{"formula": "Rh6NdSb4", "sg": "No. 187", "xc": "r²SCAN", "remark": "4f moments left out", "net magnetization [Bohr magnetons per atom]": 0.00}